First-principles data

- reduced-density amorphous InGaZnO<sub>4</sub> (ρ = 5.24 g cm⁻³), In atom (with a share of the trapped electrons; neighbours O at 2.11, 2.20 and 2.37 Å; nearest metal Zn at 2.81 Å; 2.67 Å from the defect) at an O vacancy holding one H (charge -1; as H on metal; the missing O was bonded to 1 In, 1 Ga and 1 Zn; nearest metals Zn at 1.6 Å, Ga at 2.1 Å, In at 2.7 Å, In at 3.6 Å and In at 3.7 Å): HSE06 ΔSCF on r2SCAN geometries (remark: not checked against measurements; a learned potential made the glass; metals trap two of the electrons, and in HSE06 such forms are almost never as stable as charge +1; includes a lasting rearrangement of the glass; without the cell's charged background, about 0.2 eV higher per unit of positive charge) In 3d BE shift vs. mean In BE of the defect-free film -0.18 eV